Q: What does DFT (PBEsol) give for a film, in (10-11) orientation, of hafnium diboride (~15 Å thick)?
A: The electronic density of states near the Fermi level (within about 0.2 eV) is 0.184 states/eV per atom.

Task: estimate the DFT (PBEsol) result for a (110) film of TiFe2Rh (about 8 Å thick, with Co for the outermost Fe).
Answer: workfunction 4.5 eV